TASK gives a single O vacancy near where noncrystalline Al2O3 meets the (11-20) face of ZnO (2.1 Å from interface 1 in a-Al2O3, coordinated by 3 Al) (remark: one site in one model; one charge is only metastable; not converged with the cell's size; a charge may be bound only by the small cell; a lower structure may be missing; the same calculation in HSE06 missed its lab check) a +2/+1 CTL relative to the ZnO VBM of 4.03 eV.